Computed values

* Bi2ScKO6 (R3), ordered R3 structure with 38% unlike-atom pairs: DFT-r2SCAN mean atomic volume 14.7 A^3/atom